PET-MAD-S 1.6+D3(BJ) (machine-learned potential) gives In3GaAlSb5 (Cm) a min. optical phonon freq. at Γ (imag. as negative) of 41.06 cm⁻¹. DFT-PBE gives Mo2NbCN2 (P3m1) an enthalpy of formation of -0.52 eV per atom. MS2 predicts that TaTi₂C₃ (P3̄m1, No. 164) has a computed E_gap of 0.00 eV. DFT (r2SCAN) predicts that CuGaS2 (P3m1) has an electronic DOS in a window of about ±0.2 eV centered on the Fermi energy of 0.077 states/eV per atom.